{"compound": "amorphous InGaZnO4", "system": "O atom (neighbours Ga at 1.87 Å (which has 4 O), Ga at 1.90 Å (4 O), In at 2.13 Å (5 O); 2.42 Å from the defect) at an O vacancy (charge +2; the missing O was bonded to 3 In and 1 Ga; nearest metals In at 2.2 Å, Ga at 2.4 Å, In at 2.4 Å, In at 2.6 Å and Ga at 3.4 Å)", "method": "LAK ΔSCF on r2SCAN geometries", "remark": "not checked against measurements; a learned potential made the glass; without the cell's charged background, about 0.2 eV higher per unit of positive charge", "O 1s BE shift vs. mean O BE of the defect-free film [eV]": 1.18}
{"compound": "alpha-silicon nitride", "system": "Zn_i center", "method": "HSE", "remark": "the guest may have taken a host atom's site", "nearest-neighbour Zn–N distance, charge state -3 [Å]": 1.92, "nearest-neighbour Zn–N distance, charge state -4 [Å]": 1.96}
{"compound": "dissociation of adsorbed TaNBr into adsorbed TaBr and adsorbed N on the N-terminated (10-11) surface of ε-TaN", "method": "RPBE//rev-vdW-DF2", "remark": "this method puts whole depositions too far uphill", "reaction energy for separately adsorbed reactants and products [eV]": 0.86}
{"compound": "gas-phase abstraction Ru(Me-amd)2(CO)2 + H → Ru(CH3NC(CH2)NCH3)(Me-amd)(CO)2 + H2", "system": "Me-amd: N,N'-dimethylacetamidinate", "method": "transition-state theory with Eckart tunneling on ωB97M-V//ωB97X-D3(BJ)", "remark": "not checked against measurements", "decadic logarithm of the reaction rate constant in cm³ per molecule per second at 100 °C in the high-pressure limit": -15.5, "decadic logarithm of the reaction rate constant in cm³ per molecule per second at 200 °C in the high-pressure limit": -14.7, "decadic logarithm of the reaction rate constant in cm³ per molecule per second at 300 °C in the high-pressure limit": -14.1, "decadic logarithm of the reaction rate constant in cm³ per molecule per second at 400 °C in the high-pressure limit": -13.6}
{"compound": "antipolar orthorhombic (Pbca) ZrO2 doped with 6.25 cat.% Ti", "system": "coherent with the (001) plane of the polar phase at 0% biaxial strain, in its own most stable orientation, one SQS supercell (Zr30Ti2O64)", "method": "GGA-PBEsol", "remark": "not checked against measurements", "relative energy with respect to the ferroelectric Pca2_1 film [meV per formula unit]": -7.1}
{"compound": "Ge(100)-(2×1), with one H on each dimer atom", "system": "etch step (*Ge)GeF3 + H2O(g) → *GeH + GeF3(OH)(g) (H2O breaking the last Ge-Ge back bond; once the site has reacted with 2 HF), 1.28 nm² cell", "method": "HSE06-D3(BJ)//r2SCAN+rVV10 with a ωB97M-V cluster correction", "remark": "r2SCAN+rVV10 missed its lab check on barriers; may include the relief of strain in an etched pit", "Ea,rev (from adsorbed products) [eV]": 2.06}
{"compound": "reactant complex of the gas-phase ligand exchange Ru(Me-amd)2(CO)2 + Al(CH3)3 → Ru(Me-amd)(CH3)(CO)2 + Al(Me-amd)(CH3)2", "system": "singlet; Me-amd: N,N'-dimethylacetamidinate", "method": "r2SCAN-D4//ωB97X-D3(BJ)", "remark": "not checked against measurements", "enthalpy relative to the separated reactants at 298 K [kJ/mol]": -95.1}
{"compound": "amorphous HfO2 with 6.7 OH/nm²", "system": "reaction [C2H3O2]* + Hf(NEtMe)4 → NEtMe* + [C2H3O2]Hf(NEtMe)3* (Hf(NEtMe)4 = tetrakis(ethylmethylamido)hafnium) at a full inhibitor layer of acetic acid (bound by AcOH + OH* → C2H3O2* + H2O; 6.7 per nm²), less one molecule per cell,, lateral cell area 1.19 nm², under 10 Pa of gas", "method": "transition-state theory on optB88-vdW//r2SCAN+rVV10", "remark": "not checked against measurements; an unconfirmed saddle; crowded by its periodic images; one patch of a glass that a learned potential made; the product can fall back, so it assumes a further step that takes 1 s; with estimated vibrations", "log10 of the site-normalised net rate (s⁻¹) at 150 °C, parallel reactions not considered": -24.2, "log10 of the site-normalised net rate (s⁻¹) at 250 °C, parallel reactions not considered": -23.5, "log10 of the site-normalised net rate (s⁻¹) at 350 °C, parallel reactions not considered": -23.0}
{"compound": "methylated amorphous SiO2 with 2.8 × 10¹⁴ Si-CH3/cm² and 1.4 × 10¹⁴ OH/cm² (SiOCH model)", "system": "reaction OH* + Si(nBu)(OH)3 → C4H11O3Si* + H2O (Si(nBu)(OH)3 = butyltrihydroxysilane), 1.45 nm² periodic slab model", "method": "optB88-vdW//r2SCAN+rVV10", "remark": "not checked against measurements; one patch of a glass that a learned potential made; the slab may have a lower form", "E(adsorbed products) − E(separated reactants) [eV]": -1.11, "ΔE_rxn (separated reactants → separated products) [eV]": -0.78, "byproduct desorption energy, E_des [eV]": 0.33}
{"compound": "gas-phase negative ion formation via e⁻ + CFCl2I → CFClI + Cl⁻", "method": "PBE0-D3(BJ)//ωB97X-D3(BJ)", "remark": "not checked against measurements", "thermodynamic threshold (T = 0 K) [eV]": -0.47}
{"compound": "regular Ga-O bonding site near the all-amorphous interface of HfO2 on InGa3Zn2O8", "system": "1.6 Å into the amorphous InGa3Zn2O8 from interface 2, total charge 0, reaction: among the atoms of Ga-O + H2, a step that breaks Ga-O, In-O, In-O, Hf-O, Hf-H and H-H and forms In-H, O-Hf and O-H", "method": "r2SCAN + harmonic transition-state theory", "remark": "one path at one site in one model; a more direct path may be much lower; the products have a lower arrangement; only H's modes are counted; no tunnelling; not checked against measurements", "hydrogen/deuterium rate ratio of the back reaction at 125 °C": 2.2, "hydrogen/deuterium rate ratio of the back reaction at 400 °C": 1.8}
{"compound": "Ru(0001) (clean surface)", "system": "surface Ru atom (bonded to 9 Ru, and to O of the adsorbate; 0.1 Å above the adsorbate-free surface's top heavy atom; one of 3 alike) beside adsorbed atomic O, adsorption density 0.99 nm⁻²", "method": "r2SCAN on r2SCAN+rVV10 geometries", "ground-state q_Bader(Ru) [e]": 0.21, "Bader charge of Ru with the core hole (hole charge included) [e]": -0.09}
{"compound": "e + FeO(OH)2 → OH + FeO(OH)+ + 2e (dissociative ionization, gas phase)", "method": "PBE0-D3(BJ)//ωB97X-D3(BJ)", "remark": "not checked against measurements", "thermodynamic threshold (T = 0 K) [eV]": 12.49}
{"compound": "amorphous MoO3 with 4.1 OH per nm² (a model of molybdenum's native oxide)", "system": "Mo(CO)6 adsorbed, 1.46 nm² cell, gas at 10 Pa", "method": "transition-state theory on optB88-vdW//r2SCAN+rVV10", "remark": "not checked against measurements; one patch of a glass that a learned potential made", "log₁₀ of the equilibrium fractional surface coverage of the undissociated molecule at 250 °C, reactions excluded": -5.6}
{"compound": "aluminum–osmium neutral-atom pair in isolation", "system": "lowest electronic state found, relative to the separated-atom limit", "method": "scalar-relativistic ωB97M-V", "remark": "not checked against measurements; lacks spin-orbit coupling, which matters here", "V(r = 0.9 Å) [eV]": 178.5, "V(r = 1 Å) [eV]": 112.0, "V(r = 1.1 Å) [eV]": 70.63, "V(r = 1.2 Å) [eV]": 45.06, "V(r = 1.3 Å) [eV]": 29.03, "V(r = 1.4 Å) [eV]": 18.26}
{"compound": "aqueous reaction H13FSi9 (SMILES F[Si]12[SiH2][SiH]3[SiH2][SiH]([SiH2][SiH]1[SiH2]3)[SiH2]2) + H2O → H15FOSi9 (SMILES O[Si]1(F)[SiH2][SiH]2[SiH2][SiH2][SiH2][SiH]([SiH2]2)[SiH2]1)", "system": "undissociated solutes at 1 mol L⁻¹ in pure water, no explicit solvent molecules", "method": "DLPNO-CCSD(T)/CBS//B3LYP-D4 plus ωB97M-V/SMD solvation", "remark": "checked against only a few measurements", "Gibbs free energy of reaction at 25 °C [kJ/mol]": -67.1}
{"compound": "4H-silicon carbide", "system": "Rh_Si center, at the h site of Si, total magnetic moment 2 μ_B for q = -1 and 3 μ_B for q = -2", "method": "DD-r2SCAN", "remark": "such values missed their lab check", "full width at half maximum of the emission band at 0 K for hole capture at charge -2 [eV]": 0.38}
{"compound": "gas-phase dissociative electron attachment e⁻ + B(vinyl)3 → B(vinyl)2 + C2H3⁻", "method": "B2GP-PLYP-D3(BJ)//ωB97X-D3(BJ)", "remark": "not checked against measurements; spin-contaminated", "thermodynamic threshold (T = 0 K) [eV]": 4.05}
{"compound": "AlH(CH3)I* → AlH(CH3)* + I* on the Al-terminated Al3Ti(110) surface", "method": "harmonic transition-state theory on r2SCAN+rVV10//rev-vdW-DF2", "remark": "the same calculation in rev-vdW-DF2 missed its lab check on barriers", "log10 of the forward rate coefficient in s⁻¹ at 200 °C": 11.2, "log10 of the forward rate coefficient in s⁻¹ at 300 °C": 11.3, "log10 of the forward rate coefficient in s⁻¹ at 400 °C": 11.4, "log10 of the reverse rate constant in s⁻¹ at 300 °C, per site at unit coverages": 11.7, "log10 of the reaction probability per gas-surface collision at 300 °C": 0.0}
{"compound": "RuAl(110) (clean surface)", "system": "C atom (bonded to 3 F and C; one of 2 alike) of intact adsorbed hexafluoroacetylacetone (enol), adsorption density 1.00 nm⁻²", "method": "r2SCAN ΔSCF on r2SCAN+rVV10 geometries", "remark": "its lab check passed, but had no case like this", "Fermi-referenced C 1s XPS binding energy calibrated to a single measured peak [eV]": 291.54}
{"compound": "gaseous SiF(NMe2)", "system": "name: (dimethylamido)fluorosilicon", "method": "ωB97M-V//ωB97X-D3(BJ)", "cation relaxation energy (E_relaxed − E_neutral geometry) [eV]": -0.46}
{"compound": "cubic boron arsenide", "space_group": "#216", "system": "Si_i center, +2 charge state, 1 × 10²⁰ defects per cm³, excluding phonon scattering by free carriers", "method": "HSE06 (partly with r2SCAN force constants) + T-matrix and Boltzmann transport", "remark": "the same calculation in r2SCAN missed its lab check on dopants that give free carriers; from a small supercell, whose images affect the defect strongly", "lattice thermal conductivity suppression (1 − κL/κL,0) at room temperature [%]": 91, "increase in thermal resistivity at room temperature [m K/kW]": 6.4}
{"compound": "h-boron nitride", "space_group": "#194", "system": "(V_N–H_i) defect complex, at the measured lattice, charge -1, spin 1/2, about Cs symmetry, nucleus: B with 2 N at 1.48 to 1.58 Å and 1 B at 1.86 Å, with the most spin, mean of 2 alike", "method": "HSE", "remark": "in a test radical the isotropic part was over 25% off the all-electron value", "boron-11 hyperfine tensor eigenvalue closest to zero [MHz]": -3.78, "middle ¹¹B hyperfine tensor eigenvalue (ordered by magnitude) [MHz]": -6.27, "largest-magnitude principal value of the ¹¹B hyperfine tensor [MHz]": 55.2, "core polarisation term of the ¹¹B isotropic HFCC [MHz]": -27.5}
{"compound": "monoclinic HfO2(010) between W(110) electrodes", "system": "O atom (bonded to 1 W at 1.97 Å and 2 Hf at 2.02 to 2.07 Å; 2.0 Å into the monoclinic HfO2(010) from the electrode's outer plane) in a stack", "method": "r2SCAN ΔSCF", "remark": "atoms' shifts narrowly missed their lab check; one small model of the interface; the oxide's binding energies are probably too high", "XPS binding energy of O 1s with respect to the Fermi level, calibrated to a single experimental line [eV]": 530.50}